YScPd2 intermetallic (space group Fm-3m) by DFT (r2SCAN) -> DOS near EF (about ±0.4 eV) 0.633 states/eV per atom
NiCu3 intermetallic (space group P4/mmm), (110) surface plane, t_film = 3.5 Å by r2SCAN+rVV10 (remark: doubtful) -> DOS near EF (about ±0.2 eV) 0.615 states/eV per atom